Calculated properties

Compound  Symmetry  Case  Theory  Result
TiNb4C4  I4/m  -  PBEsol+DMFT  largest persistent d-electron local moment in the paramagnet 0.179 μB; maximum instantaneous local moment of a d shell 1.663 μB; m*/m$_{band}$ 1.112
magnesium vanadium rhodium boride Mg$_{2}$VRh$_{5}$B$_{2}$  P4/mbm  point defect Vac$_{Mg}^{0}$, 40-atom cell  PBEsol+DMFT  largest persistent d-electron local moment in the paramagnet 0.387 μB; maximum instantaneous local moment of a d shell 1.831 μB